Crystal; Space group; Method; r2SCAN-calculated ε_inf
Y2Si3O3N4; P21; DFT (r2SCAN); 4.12
CaZnSi3O8; P-1; DFT (r2SCAN); 2.63